Calculated properties

crystal	system	method	remark	thermodynamic charge transition level ε(0/-1) referenced to the In0.5Ga0.5As valence band maximum [eV]
As dangling bond backed by one each of Al, Ga and In, with an O atom added, near the interface of Al2O3 on As-terminated In0.5Ga0.5As(001)	0.8 Å inside In0.5Ga0.5As from interface 2, where its bottom As-terminated (001) surface meets Al2O3	TASK	one site in one model; one charge is only metastable; a lower structure may be missing; the passivant also bonds to other atoms; the same calculation in HSE06 missed its lab check	-0.09